{"formula": "the gas-phase dissociative ionization e⁻ + NbH2 → NbH⁺ + H + 2 e⁻", "xc": "ωB97M-V//ωB97X-D3(BJ)", "remark": "not checked against measurements", "minimum energy thermochemically required for the reaction at 0 K [eV]": 9.68}
{"formula": "B₂H₆ adsorbed on Si(100)-(2×1) with one OH and one H per dimer, all OH on the same side of the row", "case": "non-dissociative adsorption, θ = 0.85 nm⁻²", "xc": "r2SCAN+rVV10", "energy cost of deforming the surface to its adsorbed geometry [eV]": 0.03, "deformation energy of the adsorbate [eV]": 0.00, "interaction energy (E_int) of the distorted fragments, adsorbate and surface [eV]": -0.28, "E_ads,nl (nonlocal dispersion part of the adsorption energy) [eV]": -0.15}
{"formula": "H₂O₂-mediated oxidation of the SiGe model compound Si(GeH₃)₃–H at the Si–H bond in water", "case": "3 extra explicit H2O, [etchant] = 1 M, one-step oxidation, not the lowest path found", "xc": "r2SCAN-D4/SMD//B3LYP-D4", "remark": "this method missed its lab check", "largest free energy barrier at 25 °C measured from the reactants or any preceding minimum [kJ/mol]": 95.8}
{"formula": "α-cristobalite SiO2(101) with 4.9 single silanols per nm²", "case": "band of the wag of CH2 bonded to two C (one mode per cell) at the reacting site after the step O-H* + Si(nPr)(OMe)3 → O-Si(nPr)(OMe)2* + MeOH, 1.6 nm² cell", "xc": "GGA-PBEsol", "remark": "not checked against measurements; the product may have lower forms; rough, from few k-points", "infrared intensity per cell, sum of the two in-plane polarizations [km/mol]": 3.5}
{"formula": "C₂H₄* + O* → CH₂CH* + OH* on W(110)", "xc": "optB88-vdW//rev-vdW-DF2", "remark": "not checked against measurements", "ΔE_rxn (species adsorbed separately) [eV]": 0.66}
{"formula": "gas-phase dissociative ionization e⁻ + SiH3(iPr-amd) → SiH2(iPr-amd) + H⁺ + 2 e⁻", "case": "iPr-amd: N,N'-diisopropylacetamidinato", "xc": "r2SCAN-D4//ωB97X-D3(BJ)", "remark": "not checked against measurements", "minimum energy thermochemically required for the reaction at 0 K [eV]": 17.17}
{"formula": "gas-phase reaction Si(CH3)3(N(CH3)2) + cyclo[OSiH2OSiH2OSiH2OSiH2] → Si(CH3)3(OSiH2OSiH2OSiH2OSiH2N(CH3)2)", "case": "second reactant: a molecular model of a siloxane ring of four Si; surface modeled: silica", "xc": "transition-state theory with Eckart tunneling on PBE0-D3(BJ)//ωB97X-D3(BJ)", "remark": "not checked against measurements", "log₁₀[k_∞(100 °C)/(cm³ molec⁻¹ s⁻¹)]": -31.7, "log₁₀[k_∞(200 °C)/(cm³ molec⁻¹ s⁻¹)]": -28.7, "log₁₀[k_∞(300 °C)/(cm³ molec⁻¹ s⁻¹)]": -26.8, "log₁₀[k_∞(400 °C)/(cm³ molec⁻¹ s⁻¹)]": -25.3}
{"formula": "unsupported (100) nanosheet comprising 6 cationic layers of antipolar Pbca-Hf₀.₅Zr₀.₅O₂", "case": "indices based on a 10.0 × 5.2 × 5.1 Å unit cell, layered Hf/Zr ordering, 4 adsorbed H₂O per face, 27 Å² surface cell", "xc": "HSE06 on r2SCAN+rVV10 geometries", "remark": "not checked against measurements; some molecules are loosely bound and turn easily; sensitive to the arrangement of H", "absolute vacuum-level difference between the two surfaces [eV]": 0.01, "change in ionization potential relative to the bare film (from the bulk VBM, averaged over both surfaces) [eV]": 0.19}